Simulation summary

According to DFT (r2SCAN), YCuS2 [P212121] has a b-axis hole effective mass of 0.95 m0, an a-axis hole mass m_h,a of 1.3 m0 and a hole mass parallel to the c-axis of 3.9 m0.
According to DFT (r2SCAN), NaYb(BH₄)₄ [C2/c] has an effective mass of holes at an angle of 15° to [101] of 11 m0, a b-axis hole effective mass of 16 m0 and an effective mass of holes at an angle of 18° to [101̄] of 24 m0.
At the r2SCAN+rVV10 level, C14H10Br2Cu2N4 [C2/c] shows a hole effective mass at 2 degrees from the crystallographic c direction of 10 m0.
At the DFT (r2SCAN) level, BaCd₂Ti₂O₇ [Imm2] shows an a-axis hole mass m_h,a of 1.8 m0 and a b-axis hole effective mass of 41 m0.
According to r2SCAN+rVV10, C13H10Br2N2O [C2/c] has an effective mass of holes at an angle of 21° to [101] of 5.5 m0, a b-axis hole effective mass of 6.2 m0 and an effective mass of holes at an angle of 32° to [101̄] of 41 m0.
According to r2SCAN+rVV10, Cs₃InBi₂ [Ibam] has an a-axis hole mass m_h,a of 1.1 m0, a hole mass parallel to the c-axis of 1.2 m0 and a b-axis hole effective mass of 4.8 m0.
At the r2SCAN+rVV10 level, C₄H₄IN₃ [Cmce] shows a b-axis hole effective mass of 3.6 m0, a hole mass parallel to the c-axis of 26 m0 and an a-axis hole mass m_h,a of 35 m0.
According to DFT (r2SCAN), RbBaGaF₆ [P3̄1c] has a basal-plane hole effective mass of 12 m0 and a hole mass parallel to the c-axis of 3.6 m0.
At the DFT (r2SCAN) level, CsCdRhF6 [Imma] shows an a-axis hole mass m_h,a of 1.8 m0 and a b-axis hole effective mass of 25 m0.
According to r2SCAN+rVV10, Li2In2Te3Se [C2] has a m_h at 17° to [100] of 0.24 m0, a b-axis hole effective mass of 0.94 m0 and a m* of holes at 17° from the normal to (001) of 4.6 m0.
At the r2SCAN+U+rVV10 level, ZnInVCl₆ [C2] shows a m* of holes at 6° from the normal to (001) of 0.50 m0, a m_h at 6° to [100] of 1.0 m0 and a b-axis hole effective mass of 2.2 m0.
According to r2SCAN+U, NaCeTiO4 [P4/nmm] has a basal-plane hole effective mass of 2.7 m0.
At the r2SCAN+U level, Li₂Mn₃CrO₈ [C2/m] shows a m* of holes at 26° from the normal to (001) of 1.1 m0, a b-axis hole effective mass of 2.7 m0 and an effective mass of holes at an angle of 6° to [101̄] of 18 m0.
At the r2SCAN+rVV10 level, RbLaSe₂ [R3̄m] shows a basal-plane hole effective mass of 0.87 m0 and a hole mass parallel to the c-axis of 3.5 m0.
According to r2SCAN+rVV10, AcPtBr [P3̄m1] has a basal-plane hole effective mass of 1.1 m0 and a hole mass parallel to the c-axis of 15 m0.
According to r2SCAN+rVV10, KInCl₂ [P4/mmm] has a basal-plane hole effective mass of 0.33 m0 and a hole mass parallel to the c-axis of 0.32 m0.
At the r2SCAN+rVV10 level, mackinawite (FeS) [P4/nmm] shows a basal-plane hole effective mass of 1.2 m0 and a hole mass parallel to the c-axis of 44 m0.
At the r2SCAN+rVV10 level, CsAs₄O₆I [P6/mmm] shows a basal-plane hole effective mass of 0.66 m0.
According to r2SCAN+rVV10, Ho(NO₃)₃ [P2₁/c] has a hole mass parallel to the c-axis of 7.3 m0, a b-axis hole effective mass of 13 m0 and an effective mass of holes normal to the (100) plane of 32 m0.
According to DFT (r2SCAN), RuMo2S4 [P-1] has an effective mass of holes at an angle of 11° to [011̄] of 0.55 m0, an effective mass of holes at an angle of 11° to [11̄1̄] of 0.99 m0 and an effective mass of holes at an angle of 21° to [111] of 3.3 m0.
According to r2SCAN+rVV10, Na₂LiTlBr₄ [Cmcm] has an a-axis hole mass m_h,a of 2.0 m0, a hole mass parallel to the c-axis of 4.1 m0 and a b-axis hole effective mass of 4.3 m0.
According to r2SCAN+rVV10, Hg₂SnBr₆ [P1̄] has an effective mass of holes at an angle of 18° to [110] of 1.3 m0, an effective mass of holes at an angle of 21° to [11̄0] of 1.4 m0 and a m* of holes at 16° from the normal to (001) of 4.9 m0.
According to r2SCAN+rVV10, SrAs₂O₄ [C2] has an effective mass of holes at an angle of 15° to [101̄] of 1.2 m0 and a b-axis hole effective mass of 4.5 m0.
According to DFT (r2SCAN), NpH₃ [Cmc2₁] has a hole mass parallel to the c-axis of 23 m0, a b-axis hole effective mass of 26 m0 and an a-axis hole mass m_h,a of 49 m0.
At the r2SCAN+rVV10 level, FrCuBr3 [I4/mmm] shows a basal-plane hole effective mass of 0.25 m0 and a hole mass parallel to the c-axis of 2.3 m0.
At the r2SCAN+U level, MnTi₂GeO₆ [R3] shows a basal-plane hole effective mass of 2.7 m0 and a hole mass parallel to the c-axis of 1.4 m0.
According to DFT (r2SCAN), AgAl₁₁O₁₇ [Ama2] has a hole mass parallel to the c-axis of 23 m0 and a b-axis hole effective mass of 39 m0.
At the r2SCAN+rVV10 level, Rb₂NaCaCl₅ [Cmcm] shows a hole mass parallel to the c-axis of 0.98 m0, an a-axis hole mass m_h,a of 2.0 m0 and a b-axis hole effective mass of 21 m0.
At the DFT (r2SCAN) level, AcNbON₂ [P4mm] shows a basal-plane hole effective mass of 0.66 m0.
According to DFT (r2SCAN), Rb₃KAs₂O₅ [Cm] has an effective mass of holes at an angle of 16° to [101̄] of 6.5 m0, an effective mass of holes at an angle of 2° to [101] of 8.4 m0 and a b-axis hole effective mass of 11 m0.
At the r2SCAN+rVV10 level, NaCaNpBr₆ [P3̄1c] shows a basal-plane hole effective mass of 30 m0.
At the DFT (r2SCAN) level, Pb₃(IO₃)₂Cl₄ [C2/c] shows a m_h at 15° to [100] of 2.3 m0, a b-axis hole effective mass of 2.9 m0 and a m* of holes at 15° from the normal to (001) of 5.1 m0.